When Sr2SiH (P21/m) is calculated with r²SCAN, the cell volume per atom is 25.5 Å³ per atom.
We ran r²SCAN on CaCsAs (#129) and found that its cell volume per atom is 37.1 Å³ per atom.
We ran r²SCAN on Mn5FeC3 (Cm) and found that its cell volume per atom is 10.2 Å³ per atom.
When Mg2ScAlTe5 (P3m1) is calculated with r2SCAN+rVV10, the cell volume per atom is 28.9 Å³ per atom.